[DFT-LDA] Al2Cu (P-3m1), (0001) biaxial strain, ε = -1%: electronic DOS in a window of about ±0.2 eV centered on the Fermi energy = 0.212 states/eV per atom, average electron speed at the Fermi level = 10.95 10⁵ m/s, strain-induced change in total energy = 1.729 meV/atom, direction-averaged in-plane stress σip (positive for tension) = -2.035 GPa
[PBEsol+D3(BJ)] Al2Pb (P-3m1): electronic DOS in a window of about ±0.2 eV centered on the Fermi energy = 0.463 states/eV per atom, average electron speed at the Fermi level = 12.28 10⁵ m/s
[r2SCAN meta-GGA] TiAl3-type Ga3Ta: electronic DOS in a window of about ±0.2 eV centered on the Fermi energy = 0.149 states/eV per atom
[DFT-LDA] AsGa4Sb3 (Cmmm): electronic DOS in a window of about ±0.2 eV centered on the Fermi energy = 0.503 states/eV per atom
[LAK] CPTiW (P-6m2), ε_[0001] = +1%, uniaxial: electronic DOS in a window of about ±0.2 eV centered on the Fermi energy = 0.385 states/eV per atom
[DFT (PBEsol)] GaLi2 (Cmcm): electronic DOS in a window of about ±0.2 eV centered on the Fermi energy = 0.244 states/eV per atom
[DFT-LDA] AlCu (R-3m): electronic DOS in a window of about ±0.2 eV centered on the Fermi energy = 0.339 states/eV per atom, average electron speed at the Fermi level = 8.989 10⁵ m/s
[DFT (PBEsol)] AsOZr2 (R-3m), 7.5 GPa (remark: doubtful: the average over energy may be far from the value at the Fermi level itself, and can even change the other way): electronic DOS in a window of about ±0.2 eV centered on the Fermi energy = 0.536 states/eV per atom